I adatom overlayer on Ni(111), slab area 0.85 × 10⁻¹⁴ cm² per cell | RPBE//rev-vdW-DF2 (remark: not checked against measurements) | average formation energy per adsorbate with respect to I2 gas, 1.2 adsorbates/nm²: -1.50 eV | average formation energy per adsorbate with respect to I2 gas, 2.4 adsorbates/nm²: -1.47 eV | average formation energy per adsorbate with respect to I2 gas, 3.5 adsorbates/nm²: -1.45 eV | average formation energy per adsorbate with respect to I2 gas, 4.7 adsorbates/nm²: -1.44 eV | average formation energy per adsorbate with respect to I2 gas, 5.9 adsorbates/nm²: -1.18 eV | average formation energy per adsorbate with respect to I2 gas, 7.1 adsorbates/nm²: -0.94 eV
CH3O adlayer/MoSi2(10-11) (hexagonal phase, Si-terminated), slab area 1.07 × 10⁻¹⁴ cm² per cell | RPBE//rev-vdW-DF2 (remark: not checked against measurements; the surface itself rearranges; at best metastable in rev-vdW-DF2) | average formation energy ΔE_form per adsorbed species at 9.4 adsorbates/nm², with gaseous CH4, H2O and H2 as references: 1.04 eV
NH adlayer on the Si-terminated NiSi2 (111) facet, slab area 1.15 × 10⁻¹⁴ cm² per cell | rev-vdW-DF2 (remark: not checked against measurements; the surface itself rearranges; at best metastable in rev-vdW-DF2) | E_f per adsorbate at 9.5 nm⁻² (average, referenced to NH3(g) and H2(g)): 0.03 eV | E_f per adsorbate at 13.0 nm⁻² (average, referenced to NH3(g) and H2(g)): 0.22 eV
layer of Cu adatoms on the Cu(111) surface, slab area 0.9 × 10⁻¹⁴ cm² per cell | rev-vdW-DF2 (remark: not checked against measurements) | mean formation energy per adsorbate under Cu-rich conditions (μ_Cu of the bulk solid) at 1.1 nm⁻²: 0.81 eV | mean formation energy per adsorbate under Cu-rich conditions (μ_Cu of the bulk solid) at 17.7 nm⁻²: -0.01 eV | mean formation energy per adsorbate under Cu-rich conditions (μ_Cu of the bulk solid) at 21.1 nm⁻²: 0.18 eV
Ru(10-11) surface with a 2,4-pentanedionate adlayer, 0.93 nm² cell, acac: acetylacetonate | optB88-vdW//rev-vdW-DF2 (remark: not checked against measurements) | average formation energy ΔE_form per adsorbed species at 1.1 adsorbates/nm², with gaseous CH4, H2O and H2 as references: 2.97 eV | average formation energy ΔE_form per adsorbed species at 2.2 adsorbates/nm², with gaseous CH4, H2O and H2 as references: 3.17 eV | average formation energy ΔE_form per adsorbed species at 3.2 adsorbates/nm², with gaseous CH4, H2O and H2 as references: 3.61 eV | average formation energy ΔE_form per adsorbed species at 4.3 adsorbates/nm², with gaseous CH4, H2O and H2 as references: 4.21 eV
SiCl adsorbed on Ni-terminated δ-Ni2Si(100) (axes b < a < c), slab area 1.05 × 10⁻¹⁴ cm² per cell | RPBE//rev-vdW-DF2 (remark: not checked against measurements; lies above a mixture of thinner and denser layers in rev-vdW-DF2) | average formation energy ΔE_form per adsorbed species at 2.9 adsorbates/nm², with gaseous SiH4, HCl and H2 as references: -1.40 eV | average formation energy ΔE_form per adsorbed species at 3.8 adsorbates/nm², with gaseous SiH4, HCl and H2 as references: -1.34 eV
CH3CH(CH2)CH3 adlayer on the Al-terminated Al3Ta (110) facet, slab area 1.4 × 10⁻¹⁴ cm² per cell | RPBE//rev-vdW-DF2 (remark: not checked against measurements) | E_f per adsorbate at 0.7 nm⁻² (average, referenced to CH4(g) and H2(g)): 3.22 eV | E_f per adsorbate at 1.4 nm⁻² (average, referenced to CH4(g) and H2(g)): 3.18 eV | E_f per adsorbate at 2.2 nm⁻² (average, referenced to CH4(g) and H2(g)): 3.25 eV | E_f per adsorbate at 2.9 nm⁻² (average, referenced to CH4(g) and H2(g)): 3.26 eV | E_f per adsorbate at 3.6 nm⁻² (average, referenced to CH4(g) and H2(g)): 3.37 eV | E_f per adsorbate at 4.3 nm⁻² (average, referenced to CH4(g) and H2(g)): 3.55 eV
CH3C adlayer on the Hf/N-terminated HfN(100) surface, slab area 1.03 × 10⁻¹⁴ cm² per cell | optB88-vdW//rev-vdW-DF2 (remark: not checked against measurements; the program warned about an electronic state) | E_f per adsorbate at 1.0 nm⁻² (average, referenced to CH4(g) and H2(g)): 2.72 eV | E_f per adsorbate at 1.9 nm⁻² (average, referenced to CH4(g) and H2(g)): 2.69 eV | E_f per adsorbate at 2.9 nm⁻² (average, referenced to CH4(g) and H2(g)): 2.67 eV | E_f per adsorbate at 3.9 nm⁻² (average, referenced to CH4(g) and H2(g)): 2.66 eV | E_f per adsorbate at 4.9 nm⁻² (average, referenced to CH4(g) and H2(g)): 2.70 eV | E_f per adsorbate at 5.8 nm⁻² (average, referenced to CH4(g) and H2(g)): 2.73 eV
layer of adsorbed CH3C on Si-terminated ZrSi2(021) (lattice parameters c < a < b), slab area 0.92 × 10⁻¹⁴ cm² per cell | r2SCAN+rVV10//rev-vdW-DF2 (remark: not checked against measurements; the surface itself rearranges) | E_f per adsorbate at 8.7 nm⁻² (average, referenced to CH4(g) and H2(g)): 2.48 eV | E_f per adsorbate at 9.8 nm⁻² (average, referenced to CH4(g) and H2(g)): 2.64 eV
an adlayer of SiF on Si-terminated C54-TiSi2(111), 1.36 nm² cell | optB88-vdW//rev-vdW-DF2 (remark: not checked against measurements; the surface itself rearranges; at best metastable in rev-vdW-DF2; lies above a mixture of thinner and denser layers in rev-vdW-DF2; may be far too high, as forms that rebuild the surface were set aside) | average formation energy ΔE_form per adsorbed species at 4.4 adsorbates/nm², with gaseous HF, SiH4 and H2 as references: -1.35 eV
an adlayer of atomic Cl on Ni/Si-terminated NiSi(010) (axes b < a < c), 1.16 nm² cell | r2SCAN+rVV10//rev-vdW-DF2 (remark: not checked against measurements; at best metastable in rev-vdW-DF2) | average formation energy per adsorbate with respect to Cl2 gas, 13.9 adsorbates/nm²: -1.21 eV
an adlayer of SiF on Si-terminated Mo3Si(110), 1.35 nm² cell | r2SCAN+rVV10//rev-vdW-DF2 (remark: not checked against measurements) | average formation energy ΔE_form per adsorbed species at 0.7 adsorbates/nm², with gaseous HF, SiH4 and H2 as references: -1.74 eV | average formation energy ΔE_form per adsorbed species at 3.0 adsorbates/nm², with gaseous HF, SiH4 and H2 as references: -1.86 eV | average formation energy ΔE_form per adsorbed species at 5.9 adsorbates/nm², with gaseous HF, SiH4 and H2 as references: -1.72 eV | average formation energy ΔE_form per adsorbed species at 8.9 adsorbates/nm², with gaseous HF, SiH4 and H2 as references: -1.61 eV | average formation energy ΔE_form per adsorbed species at 11.8 adsorbates/nm², with gaseous HF, SiH4 and H2 as references: -1.43 eV